Task: estimate the r2SCAN+rVV10 result for the band of the rock of CH3 bonded to O (6 modes per cell) at the reacting site after the step O-H* + Hf(OMe)4 → O-Hf(OMe)3* + MeOH on α-cristobalite SiO2(101) with 4.9 single silanols per nm² (1.6 nm² cell) (remark: such values missed their lab check in r2SCAN+rVV10; the product may have lower forms).
Answer: lowest harmonic frequency in the band 1174 cm-1 and maximum harmonic wavenumber among the band's modes 1189 cm-1

Task: estimate the r2SCAN ΔSCF result for a Ga interstitial in monoclinic InGaZnO₄ (IGZO) (space group P2/m) (Ga and Zn ordered in rows, charge +3, atom: O with 1 Zn at 1.91 Å, 1 Ga at 2.00 Å and 2 In at 2.20 to 2.26 Å, 1.9 Å from the defect) (remark: such values missed their lab check; metastable, as the same atoms form a lower defect).
Answer: O 1s binding energy shift with respect to the corresponding site in the pristine bulk 1.23 eV, O 1s core-level shift with respect to the site-averaged pristine bulk value 1.00 eV, initial-state component of the oxygen 1s XPS chemical shift, referenced to the same crystallographic site in the defect-free host 1.28 eV and core-hole screening component of the oxygen 1s XPS chemical shift vs. the same crystallographic site in the defect-free crystal -0.05 eV

Q: What does ωB97M-V//r2SCAN+rVV10 give for the reaction O-H* + Hf(MeCp)2Me2 → O-Hf(MeCp)2Me* + CH4 (Hf(MeCp)2Me2 = dimethylbis(methylcyclopentadienyl)hafnium) at a full inhibitor layer of acetic acid (bound by AcOH + OH* → C2H3O2* + H2O; 6.7 per nm²), less one molecule per cell, on amorphous HfO₂ with 6.7×10¹⁴ OH/cm² (A = 1.19 nm² per cell) (remark: not checked against measurements; a surface atom is drawn up, over an unknown barrier; one patch of a glass that a learned potential made)?
A: The final-state energy with products adsorbed, relative to reactants at infinite separation is -1.81 eV and the reaction energy including product desorption, relative to the separated reactants is -1.70 eV.